| crystal | functional | remark | Schottky barrier to the conduction band [eV] | Schottky barrier to the valence band [eV] |
|---|---|---|---|---|
| CaAl2 on AlGaN2(0001) | r²SCAN with HSE06 band edges | this method failed its lab check | 1.21 | 2.97 |